Simulation summary

Calculations on the (100) face of ordered In0.2Al0.8As0.6Sb0.4 (Imm2) (8.4 Å film) with PBEsol+D3 (remark: doubtful: it includes the strain energy of another functional's geometry) yield a surface energy σ of 0.83 J/m².

With PBEsol, we obtain for the (001) face of scheelite-type europium(II) molybdate (8.6 Å film) a surface energy σ of 0.54 J/m².

With PBEsol, we obtain for the (010) face of Hf3Pd2NiGaAl2 (Amm2) (18.2 Å film) a surface energy σ of 2.21 J/m².

With HSE06, we obtain for the (110) face of Zr6C3O2 (C2/m) (4.7 Å film) (remark: doubtful: it includes the strain energy of another functional's geometry) a surface energy σ of 2.50 J/m².

With r²SCAN+D4, we obtain for the (110) surface of Sr4CaTe5 (I4/mmm) (9.8 Å film) (remark: doubtful: it includes the strain energy of another functional's geometry) a surface energy σ of 0.39 J/m².

With HSE06, we obtain for the (10-10) face of MgCdZnSe3 (P63mc) (10.8 Å film) a surface energy σ of 0.32 J/m².

With PET-OMat-S (machine-learned potential), we obtain for the (100) face of Sr2Cu (I4/mcm) (11.4 Å film) (remark: doubtful: the cells may differ in a second way, such as a distortion that only some of them made, so their differences needn't come from the stated change) a surface energy σ of 0.22 J/m².

Calculations on the (010) face of Ba2GaSnAs (P21/m) (9.2 Å film) with r²SCAN+SOC (remark: doubtful: it includes the strain energy of another functional's geometry) yield a surface energy σ of 0.70 J/m².